Computed values

Fe3Pt4PdNi4 in Pm was studied in DFT (r2SCAN), where its lattice constant a equals 5.253 Å, its lattice constant b equals 3.800 Å and its lattice constant c equals 8.204 Å.